crystal & space group & method & result \\
\hline
La$_3$O$_4$ & C2/m, #12 & r2SCAN & D$_{calc}$ 6.32 g/cm^3; E$_{coh}$ per atom 6.80 eV per atom \\
TiWS$_4$ & P2$_1$/m, #11 & r2SCAN+rVV10 & D$_{calc}$ 5.31 g/cm^3; formation energy with respect to competing phases 115 meV atom⁻¹; E$_{coh}$ per atom 5.37 eV per atom; total DOS at the Fermi energy 0.30 per eV per atom \\